DFT-PBEsol gives a neutral Al monovacancy (15-fold site) in Fe5Al3B2 (space group #127) (40-site supercell) (remark: doubtful) a cell spin magnetic moment of 17.96 μ_B.
PBEsol+DMFT gives Br substituting for I in Cr2Se2ClI (space group Pmm2) (1 in 4) a largest long-lived d-shell local moment in the paramagnetic state of 3.264 μ_B and a largest unscreened (instantaneous) d-shell local moment of 3.465 μ_B.
DFT-r2SCAN gives the (0001) surface of CaMg3Cu3 (space group P63/m) (6.3 Å film) a DOS within ~0.2 eV of E_F of 0.505 states/eV per atom.
PBEsol+D3(BJ) gives the (10-10) UPdSn surface (space group #194) (t_film = 12.8 Å) a net spin moment of 0.92 μB per atom.